DFT results

crystal, system, method, remark, decadic logarithm of the rate of uptake on H-terminated Si normalised to that on SiO2 (250 °C), decadic logarithm of the rate of uptake on H-terminated Si normalised to that on SiO2 (400 °C), decadic logarithm of the rate of uptake on H-terminated Si normalised to that on SiO2 (550 °C)
"Si(100)-(2×1), with one H on each dimer atom versus amorphous SiO2 with 4.1 OH per nm²", "initial uptake of MoCl5 after the inhibitor butylphosphonic acid (100 Pa; a full layer wherever it stays), precursor at 10 Pa", transition-state theory on HSE06-D3(BJ)//r2SCAN+rVV10 (no better than guessing on published processes), "r2SCAN+rVV10 missed its lab check on sticking probabilities; first steps on ideal surfaces, not a film's selectivity; one patch of a glass that a learned potential made; the slab has a lower form; this approach missed its lab check on selectivity; uptake on SiO2 is rough", 2.7, 2.2, 1.9